First-principles data

a study of an altermagnet's splitting in HSE06 (with r2SCAN+U's k-mesh correction) run on tetragonal FeCo₂Sb₃O₁₂ (I4₁md) (remark: from a coarse k-mesh) finished: mean altermagnetic spin-splitting energy calculated with the HSE06 hybrid functional = 0.117 eV
a study of an altermagnet's splitting in HSE06 (with r2SCAN's k-mesh correction) run on monoclinic CuMn₂Sb₂O₁₀H₄ (P2₁/c) (remark: from a coarse k-mesh) finished: mean altermagnetic spin-splitting energy calculated with the HSE06 hybrid functional = 0.054 eV